- CrLuO4 (space group I41/amd), (110) slab, film 4.9 angstroms in thickness: DFT (r2SCAN) maximum local spin moment 0.817 μB
- MoSCl3 (space group P-1): rVV10 maximum local spin moment 0.734 μB
- ZnGdAsO (space group P4/nmm), (100) slab, film 7.9 angstroms in thickness: HSEsol maximum local spin moment 6.860 μB
- CoAuF6, ultrathin sheet: DFT (r2SCAN) maximum local spin moment 2.996 μB